{"compound": "InAlSb2", "space_group": "#8", "system": "in the InGaSb2 lattice", "method": "PBEsol+SOC", "density of electronic states g(E) within roughly 0.2 eV on either side of the Fermi level [states/eV per atom]": 0.443}
{"compound": "WReO6", "space_group": "#123", "system": "pressurized to 3 GPa", "method": "PET-MAD-S 1.6 (machine-learned potential)", "mean atomic volume [A^3/atom]": 13}
{"compound": "KTlSnF6", "space_group": "P3m1", "method": "MS2", "remark": "doubtful: it includes the strain energy of another functional's geometry", "formation energy [eV per atom]": -2.4}
{"compound": "SnPtSSe3", "space_group": "#156", "method": "rev-vdW-DF2", "density of electronic states g(E) within roughly 0.2 eV on either side of the Fermi level [states/eV per atom]": 0.149}
{"compound": "AuCd-type MoPt", "method": "TPSS", "density of electronic states g(E) within roughly 0.2 eV on either side of the Fermi level [states/eV per atom]": 0.698, "mean Fermi velocity ⟨vF⟩ [10⁵ m/s]": 3.867}
{"compound": "Cr2SeTe", "space_group": "P-3m1", "method": "PBE", "remark": "doubtful", "formation energy [eV per atom]": -0.1}
{"compound": "NbLi", "space_group": "#51", "method": "PBEsol", "mean atomic volume [A^3/atom]": 17}
{"compound": "C40 chromium disilicide", "system": "+2% [0001] uniaxial strain", "method": "SevenNet-0 (machine-learned potential)", "lowest optical phonon frequency at Γ (imaginary shown as negative) [1/cm]": 117.6}